Computed values

Compound; Space group; System; Theory; Remark; Result; measured
rock-salt rubidium chloride; -; -; DFT-PBEsol; -; total (electronic + ionic) dielectric constant 5; static permittivity = 5 (at 2 MHz)
FeN3O3Br; P63mc; at 1 gigapascals; HSE06+D3; -; theoretical direct band gap 2.443 eV; -
LaPt2Ga2; P4/nmm; -; DFT-PBEsol; -; theoretical energy band gap 0.0 eV; -
LaInSeTe; R3m; -; DFT-r2SCAN; -; V/N 35 Å^3/atom; -
Al5InN6; P2/m; -; DFT-r2SCAN; doubtful; average electron effective mass 0.37 m₀; -
Cd3Zn8; C2/m; same cell size and shape as Au3Zn8; DFT-HSE06; -; DOS near E_F (about ±0.4 eV) 0.267 states/eV per atom; -
Ir3CuAl6; P3m1; under biaxial strain of +2% in the (0001) plane; DFT-PBEsol; -; "DOS near E_F (about ±0.2 eV) 0.436 states/eV per atom; strain-induced change in total energy 10.85 meV per atom; mean biaxial stress (tension positive) 5.610 GPa"; -
Pt5GeP; P4/mmm; -; DFT-PBEsol; -; "DOS near E_F (about ±0.2 eV) 0.457 states/eV per atom; Hill-averaged shear modulus G_H 35.14 GPa; polycrystalline Young's modulus (Hill) 100.3 GPa; second-order elastic constant C11 288.0 GPa; second-order elastic constant C12 234.4 GPa; second-order elastic constant C13 172.8 GPa"; -